GGA-PBEsol run on Y2TiNbGe2 (P-4m2, #115) finished: electronic density of states near the Fermi level (within about 0.4 eV) = 0.855 states/eV per atom
PBEsol+DMFT run on BaIrRhO6 (P312, #149), neutral fluorine at an interstitial site (F_i), 27-atom supercell finished: largest long-lived d-shell local moment in the paramagnetic state = 0.079 Bohr magnetons, largest instantaneous d-shell moment m_inst = 1.320 Bohr magnetons